Computed values

[RPBE//rev-vdW-DF2] the reaction Ni(tmeda)Cl* → Ni(tmeda)* + Cl* on Ni/Si-terminated NiSi(111), tmeda: tetramethylethylenediamine (remark: no saddle, as the path falls straight to the products): proposed-path barrier height above the adsorbed initial state = 0.01 eV